Simulation summary

When intact Si–O bond near the amorphous Al2O3/amorphous SiO2 interface (0.4 Å into the amorphous Al2O3 from interface 1, total charge 0, reaction: Si-O + H2 → Si-H + H-O) is calculated with HISS + transition-state theory with a kT/h prefactor (remark: one path at one site in one model; more than one step, with one saddle converged; not checked against measurements), the log10 k_f (k_f in s⁻¹, ZPE-corrected) at 125 °C is -28.0, the log10 k_f (k_f in s⁻¹, ZPE-corrected) at 400 °C is -11.0, the zero-point-corrected log10 of the reverse reaction rate in s⁻¹ at 125 °C is -15.8 and the zero-point-corrected log10 of the reverse reaction rate in s⁻¹ at 400 °C is -3.8.

When an O vacancy near the interface of SiO2 on the polar faces of 4H-SiC (model 3) (0.6 Å into the amorphous SiO2 from interface 1, the Si face, (0001), of 4H-SiC against SiO2, total charge 0, reaction: Si-Si + H2 → Si-H + H-Si) is calculated with r2SCAN+rVV10 + transition-state theory with a kT/h prefactor (remark: one path at one site in one model; not checked against measurements), the log10 k_f (k_f in s⁻¹, ZPE-corrected) at 125 °C is -20.8, the log10 k_f (k_f in s⁻¹, ZPE-corrected) at 400 °C is -6.8, the zero-point-corrected log10 of the reverse reaction rate in s⁻¹ at 125 °C is -1.5 and the zero-point-corrected log10 of the reverse reaction rate in s⁻¹ at 400 °C is 4.6.

When a dangling bond of N3≡Ga• type near the SiO2 interface with both polar faces of Al0.25Ga0.75N (0.6 Å into the Al0.25Ga0.75N from interface 1, the metal face, (0001), of Al0.25Ga0.75N against SiO2, total charge 0, reaction: among the atoms of Ga• + NH3, a step that breaks N-H and forms Ga-H) is calculated with RPBE + transition-state theory with a kT/h prefactor (remark: one path at one site in one model; a more direct path may be much lower; not checked against measurements), the log10 k_f (k_f in s⁻¹, ZPE-corrected) at 125 °C is -3.0 and the log10 k_f (k_f in s⁻¹, ZPE-corrected) at 400 °C is 3.7.

We ran HISS + transition-state theory with a kT/h prefactor on an As3≡Ga• dangling bond near the Al2O3/In0.5Ga0.5As(110) interface (1.2 Å into the In0.5Ga0.5As from interface 1, the upper (110) face of In0.5Ga0.5As against Al2O3, total charge 0, reaction: Ga-H + H2O → Ga-OH + H2) (remark: one path at one site in one model; not checked against measurements) and found that its log10 k_f (k_f in s⁻¹, ZPE-corrected) at 125 °C is 2.7 and its log10 k_f (k_f in s⁻¹, ZPE-corrected) at 400 °C is 7.1.

When a dangling bond on an O atom bonded to three Hf, near the interface between amorphous HfO2 and 1L WS2 (1.8 Å into the amorphous HfO2 from interface 1, total charge 0, reaction: O-H → bare O + H on a nearby anion) is calculated with RPBE + transition-state theory with a kT/h prefactor (remark: one path at one site in one model; not checked against measurements), the log10 k_f (k_f in s⁻¹, ZPE-corrected) at 125 °C is 4.8, the log10 k_f (k_f in s⁻¹, ZPE-corrected) at 400 °C is 8.4, the zero-point-corrected log10 of the reverse reaction rate in s⁻¹ at 125 °C is -0.4 and the zero-point-corrected log10 of the reverse reaction rate in s⁻¹ at 400 °C is 5.3.

When a regular Si-O bond near the interface of amorphous HfO2 on amorphous SiO2 (1.3 Å into the amorphous SiO2 from interface 1, total charge 0, reaction: among the atoms of Si-O + NH3, a step that breaks Hf-O, Hf-O, Si-O, Si-N and N-H and forms Si-N and O-H) is calculated with RPBE + transition-state theory with a kT/h prefactor (remark: one path at one site in one model; a more direct path may be much lower; may include a change elsewhere in the stack; not checked against measurements), the log10 k_f (k_f in s⁻¹, ZPE-corrected) at 125 °C is -4.0, the log10 k_f (k_f in s⁻¹, ZPE-corrected) at 400 °C is 3.1, the zero-point-corrected log10 of the reverse reaction rate in s⁻¹ at 125 °C is 0.8 and the zero-point-corrected log10 of the reverse reaction rate in s⁻¹ at 400 °C is 6.0.

We ran LC-ωPBE + transition-state theory with a kT/h prefactor on a Ge dangling bond (backed by three Ge) near the interface of GeO2 on Ge(001) (1.5 Å into the Ge from interface 2, total charge 0, reaction: Ge• + HF → Ge-F + H) (remark: one path at one site in one model; the released atom ends up bonded, not free; not checked against measurements) and found that its log10 k_f (k_f in s⁻¹, ZPE-corrected) at 125 °C is -9.0, its log10 k_f (k_f in s⁻¹, ZPE-corrected) at 400 °C is 0.2, its zero-point-corrected log10 of the reverse reaction rate in s⁻¹ at 125 °C is 3.2 and its zero-point-corrected log10 of the reverse reaction rate in s⁻¹ at 400 °C is 7.4.

We ran HSE06 + transition-state theory with a kT/h prefactor on an N dangling bond (backed by three Si) near the interface of Si3N4 on Si(111) (5.2 Å into the amorphous Si3N4 from interface 1, total charge 0, reaction: N-H → bare N + H on a nearby anion) (remark: one path at one site in one model; not checked against measurements) and found that its log10 k_f (k_f in s⁻¹, ZPE-corrected) at 125 °C is 4.7, its log10 k_f (k_f in s⁻¹, ZPE-corrected) at 400 °C is 8.3, its zero-point-corrected log10 of the reverse reaction rate in s⁻¹ at 125 °C is 8.3 and its zero-point-corrected log10 of the reverse reaction rate in s⁻¹ at 400 °C is 10.4.

When an O₂Si≡Si• centre near the SiO2/Si(111) interface (1.4 Å into the amorphous SiO2 from interface 1, total charge 0, reaction: Si-H + H2O → Si-OH + H2) is calculated with r2SCAN + transition-state theory with a kT/h prefactor (remark: one path at one site in one model; not checked against measurements), the log10 k_f (k_f in s⁻¹, ZPE-corrected) at 125 °C is -5.2, the log10 k_f (k_f in s⁻¹, ZPE-corrected) at 400 °C is 2.4, the zero-point-corrected log10 of the reverse reaction rate in s⁻¹ at 125 °C is -14.2 and the zero-point-corrected log10 of the reverse reaction rate in s⁻¹ at 400 °C is -2.9.

When a defect-free O site near the interface of a-Al2O3 on the ZnO(11-20) surface (5.3 Å into the amorphous Al2O3 from interface 2, total charge +1, reaction: among the atoms of O-H, a step that breaks O-Al, Al-O, Al-O, Al-O and O-H and forms O-H, Al-O, Al-O, Al-O, Al-O and Al-O) is calculated with HISS + transition-state theory with a kT/h prefactor (remark: one path at one site in one model; a more direct path may be much lower; HSE06 and r2SCAN have different tops; not checked against measurements), the log10 k_f (k_f in s⁻¹, ZPE-corrected) at 125 °C is -4.0 and the log10 k_f (k_f in s⁻¹, ZPE-corrected) at 400 °C is 3.1.

We ran HISS + transition-state theory with a kT/h prefactor on a Si dangling bond backed by O_2Ge in the interface region of SiO2 on the Ge(001) substrate (1.1 Å into the amorphous SiO2 from interface 2, total charge 0, reaction: Si• + HCl → Si-Cl + H) (remark: one path at one site in one model; not checked against measurements) and found that its log10 k_f (k_f in s⁻¹, ZPE-corrected) at 125 °C is 9.2 and its log10 k_f (k_f in s⁻¹, ZPE-corrected) at 400 °C is 11.0.

We ran HSE06 + transition-state theory with a kT/h prefactor on V_O near the SiO2/Si0.5Ge0.5(001) interface, Si0.5Ge0.5 strained to Si (5.7 Å into the amorphous SiO2 from interface 1, total charge 0, reaction: Si-Si + H2 → Si-H + H-Si) (remark: one path at one site in one model; the reactants have a lower arrangement; not checked against measurements) and found that its log10 k_f (k_f in s⁻¹, ZPE-corrected) at 125 °C is -8.3 and its log10 k_f (k_f in s⁻¹, ZPE-corrected) at 400 °C is 0.6.

We ran r2SCAN + transition-state theory with a kT/h prefactor on an O vacancy near the interface of HfO2/SiO2 on Si(001) (model 2) (2.6 Å into the amorphous SiO2 from interface 1, the upper (001) face of Si against SiO2, total charge 0, reaction: Si-Si + H2O → Si-OH + H-Si) (remark: one path at one site in one model; may include a change elsewhere in the stack; not checked against measurements) and found that its log10 k_f (k_f in s⁻¹, ZPE-corrected) at 125 °C is 1.0, its log10 k_f (k_f in s⁻¹, ZPE-corrected) at 400 °C is 6.1, its zero-point-corrected log10 of the reverse reaction rate in s⁻¹ at 125 °C is -31.7 and its zero-point-corrected log10 of the reverse reaction rate in s⁻¹ at 400 °C is -13.2.

We ran HISS + transition-state theory with a kT/h prefactor on V_O near the SiO2/Si0.75Ge0.25(001) interface, Si0.75Ge0.25 strained to Si (0.1 Å into the amorphous SiO2 from interface 1, total charge +1, reaction: Si-H-Si → Si-Si + H on a nearby anion) (remark: one path at one site in one model; more than one step, with one saddle converged; not checked against measurements) and found that its log10 k_f (k_f in s⁻¹, ZPE-corrected) at 125 °C is -12.0, its log10 k_f (k_f in s⁻¹, ZPE-corrected) at 400 °C is -1.6, its zero-point-corrected log10 of the reverse reaction rate in s⁻¹ at 125 °C is -0.7 and its zero-point-corrected log10 of the reverse reaction rate in s⁻¹ at 400 °C is 5.1.

We ran HISS + transition-state theory with a kT/h prefactor on a near-interface oxygen vacancy in the Al2O3/Ga-terminated GaSb(001) stack (0.2 Å into the amorphous Al2O3 from interface 1, the upper cation-terminated (001) face of GaSb against Al2O3, total charge +1, reaction: H in the O vacancy → the vacancy + H on a nearby anion) (remark: one path at one site in one model; not checked against measurements) and found that its log10 k_f (k_f in s⁻¹, ZPE-corrected) at 125 °C is -12.8 and its log10 k_f (k_f in s⁻¹, ZPE-corrected) at 400 °C is -2.1.

We ran r2SCAN+rVV10 + transition-state theory with a kT/h prefactor on a near-interface Si dangling bond backed by three Si, Al2O3 on Si(001) (0.5 Å into the Si from interface 2, the lower (001) face of Si against Al2O3, total charge 0, reaction: Si-F + H2O → Si-OH + HF) (remark: one path at one site in one model; not checked against measurements) and found that its log10 k_f (k_f in s⁻¹, ZPE-corrected) at 125 °C is -3.2, its log10 k_f (k_f in s⁻¹, ZPE-corrected) at 400 °C is 3.6, its zero-point-corrected log10 of the reverse reaction rate in s⁻¹ at 125 °C is 0.4 and its zero-point-corrected log10 of the reverse reaction rate in s⁻¹ at 400 °C is 5.7.

We ran HISS + transition-state theory with a kT/h prefactor on a near-interface N DB (backed by 2 Si) in the SiO2/Si3N4 stack (6.6 Å into the amorphous Si3N4 from interface 2, total charge 0, reaction: N-H → bare N + H on a nearby anion) (remark: one path at one site in one model; not checked against measurements) and found that its log10 k_f (k_f in s⁻¹, ZPE-corrected) at 125 °C is -8.6 and its log10 k_f (k_f in s⁻¹, ZPE-corrected) at 400 °C is 0.4.

We ran RPBE + transition-state theory with a kT/h prefactor on an O vacancy near the interface of SiO2 on the polar faces of GaN (6.1 Å into the amorphous SiO2 from interface 1, the Ga face, (0001), of GaN against SiO2, total charge 0, reaction: Si-Si + HF → Si-F + H-Si) (remark: one path at one site in one model; may include a change elsewhere in the stack; not checked against measurements) and found that its log10 k_f (k_f in s⁻¹, ZPE-corrected) at 125 °C is -0.2, its log10 k_f (k_f in s⁻¹, ZPE-corrected) at 400 °C is 5.4, its zero-point-corrected log10 of the reverse reaction rate in s⁻¹ at 125 °C is -34.9 and its zero-point-corrected log10 of the reverse reaction rate in s⁻¹ at 400 °C is -15.2.

When an oxygen vacancy (V_O) in the vicinity of the β-Ga2O3(-201)/amorphous SiO2 interface (5.1 Å into the amorphous SiO2 from interface 1, total charge 0, reaction: Si-Si + H2 → Si-H + H-Si) is calculated with r2SCAN+rVV10 + transition-state theory with a kT/h prefactor (remark: one path at one site in one model; the reactants have a lower arrangement; not checked against measurements), the log10 k_f (k_f in s⁻¹, ZPE-corrected) at 125 °C is -9.0 and the log10 k_f (k_f in s⁻¹, ZPE-corrected) at 400 °C is 0.2.

When an O dangling bond (backed by two Al) near the interface of amorphous Al2O3 on monolayer WSe2 (1.3 Å into the amorphous Al2O3 from interface 1, total charge 0, reaction: O-H + H′2 → O-H′ + HH′) is calculated with RPBE + transition-state theory with a kT/h prefactor (remark: one path at one site in one model; not checked against measurements), the log10 k_f (k_f in s⁻¹, ZPE-corrected) at 125 °C is 3.9, the log10 k_f (k_f in s⁻¹, ZPE-corrected) at 400 °C is 7.8, the zero-point-corrected log10 of the reverse reaction rate in s⁻¹ at 125 °C is 3.9 and the zero-point-corrected log10 of the reverse reaction rate in s⁻¹ at 400 °C is 7.8.

We ran HISS + transition-state theory with a kT/h prefactor on a dangling bond on an N atom bonded to two Si and one Ga, near Si3N4/polar-Al0.25Ga0.75N interfaces (1.5 Å into the amorphous Si3N4 from interface 1, the metal face, (0001), of Al0.25Ga0.75N against Si3N4, total charge 0, reaction: N-H → bare N + H on a nearby anion) (remark: one path at one site in one model; not checked against measurements) and found that its log10 k_f (k_f in s⁻¹, ZPE-corrected) at 125 °C is 8.8, its log10 k_f (k_f in s⁻¹, ZPE-corrected) at 400 °C is 10.7, its zero-point-corrected log10 of the reverse reaction rate in s⁻¹ at 125 °C is 10.0 and its zero-point-corrected log10 of the reverse reaction rate in s⁻¹ at 400 °C is 11.4.

We ran HSE06 + transition-state theory with a kT/h prefactor on an O vacancy near the interface of Al2O3 on As-terminated GaAs(001) (2.5 Å into the amorphous Al2O3 from interface 1, the upper As-terminated (001) face of GaAs against Al2O3, total charge +1, reaction: H in the O vacancy → the vacancy + H on a nearby anion) (remark: one path at one site in one model; not checked against measurements) and found that its log10 k_f (k_f in s⁻¹, ZPE-corrected) at 125 °C is -13.1 and its log10 k_f (k_f in s⁻¹, ZPE-corrected) at 400 °C is -2.2.

We ran HSE06 + transition-state theory with a kT/h prefactor on a near-interface Si dangling bond backed by three Si, HfO2 on Si(001) (0.7 Å into the Si from interface 2, the lower (001) face of Si against HfO2, total charge 0, reaction: Si-H + H2O → Si-OH + H2) (remark: one path at one site in one model; an end point may not be fully relaxed; more than one step, with one saddle converged; not checked against measurements) and found that its log10 k_f (k_f in s⁻¹, ZPE-corrected) at 125 °C is 3.7 and its log10 k_f (k_f in s⁻¹, ZPE-corrected) at 400 °C is 7.7.

We ran r2SCAN + transition-state theory with a kT/h prefactor on a Ge dangling bond backed by two Si and one Ge near the interface of SiO2 on relaxed Si0.25Ge0.75(001) (0.9 Å into the Si0.25Ge0.75 from interface 1, total charge 0, reaction: Ge-H + H2O → Ge-OH + H2) (remark: one path at one site in one model; an end point may not be fully relaxed; the reactants have a lower arrangement; not checked against measurements) and found that its log10 k_f (k_f in s⁻¹, ZPE-corrected) at 125 °C is -9.1 and its log10 k_f (k_f in s⁻¹, ZPE-corrected) at 400 °C is 0.1.